{"compound": "Pbcn Rh2O3(100)/P-3m1 Rb2PtC2(10-10) interface", "method": "r²SCAN+rVV10 with HSE06 band edges", "valence offset (film less substrate) [eV]": -1.92, "conduction offset (film less substrate) [eV]": -0.84}
{"compound": "R3m InGaZnO4(11-20)/R-3m LiCoO2(0001) interface", "method": "r²SCAN+rVV10 with HSE06 band edges", "valence offset (film less substrate) [eV]": -1.00, "conduction offset (film less substrate) [eV]": -2.26}